Calculated properties

SnPb3O8 (Pm) by SCAN (remark: doubtful: it includes the strain energy of another functional's geometry) -> energy of mixing from PbO2 and SnO2 in the Pnma structure 12.24 meV/atom
Sn3PbO8 (Pm) by MS0 (remark: doubtful: it includes the strain energy of another functional's geometry) -> energy of mixing from PbO2 and SnO2 in the Pnma structure 13.69 meV/atom